Computed values

[PET-OMat-S (machine-learned potential)] MoGa4 [#71]: V/N = 17.6 Å^3/atom
[MACE-MPA-0 (machine-learned potential)] CdCoTe2 [#115]: V/N = 30.4 Å^3/atom